We ran RPBE on a neutral H interstitial defect in NiS (nickel sulphide) [P4_2/mmc] (32-atom cell, S-rich) (remark: doubtful: it includes the strain energy of another functional's geometry) and found that its defect formation enthalpy ΔHf is -0.16 eV.

When the neutral N self-interstitial in WRuN2 [P3m1] (32-atom cell, from the pure elements) is calculated with r2SCAN, the defect formation enthalpy ΔHf is 5.14 eV.

We ran vdW-DF-cx on a neutral Mo vacancy defect in WMoS4 [R3m] (24-atom cell, from the pure elements) (remark: doubtful: it includes the strain energy of another functional's geometry) and found that its defect formation enthalpy ΔHf is 6.80 eV.

We ran r2SCAN on a neutral S-on-Te antisite in Mg4SSe2Te [Cm] (32-atom cell, from the pure elements) and found that its defect formation enthalpy ΔHf is -1.18 eV.

When a neutral Li interstitial defect in K4ZnAs2 [R-3m] (28-atom cell, from the pure elements) is calculated with SevenNet-l3i5 (machine-learned potential), the defect formation enthalpy ΔHf is 0.06 eV.

When the neutral Se self-interstitial in WMoS2Se2 [P-6m2] (24-atom cell, from the pure elements) is calculated with PBEsol (remark: doubtful: it includes the strain energy of another functional's geometry), the defect formation enthalpy ΔHf is 4.15 eV.

We ran PET-OMat-S+D3(BJ) (machine-learned potential) on the neutral Na self-interstitial in Na2SeO4 (disodium selenate) [Fddd] (28-atom cell, from the pure elements) and found that its defect formation enthalpy ΔHf is -0.20 eV.

We ran PBE on a neutral Al vacancy defect (site 2 of 4) in InAl2N3 [Cm] (36-atom cell, from the pure elements) and found that its defect formation enthalpy ΔHf is 8.77 eV.

We ran PBEsol on a neutral lattice vacancy in Cu (copper) [Fm-3m] (27-atom cell, from the pure elements) and found that its defect formation enthalpy ΔHf is 1.16 eV. Measurements on Cu (Fm-3m) find a vacancy formation energy of 1.17 eV (monovacancy, trapping model analysis, positron annihilation).

We ran MACE-MPA-0 (machine-learned potential) on neutral N on the C site (next to 4 Hf and 2 Ti) in Hf7TiC4N4 [Pmm2] (32-atom cell, from the pure elements) and found that its defect formation enthalpy ΔHf is -1.60 eV.

We ran PET-OMat-S (machine-learned potential) on neutral Cl on the N site in Cu4BN2Cl [P4/mmm] (32-atom cell, from the pure elements) and found that its defect formation enthalpy ΔHf is 2.03 eV.

When a neutral Sc-on-As antisite in rock-salt ScAs [Fm-3m] (32-atom cell, As-rich) is calculated with SevenNet-0 (machine-learned potential), the defect formation enthalpy ΔHf is 6.33 eV.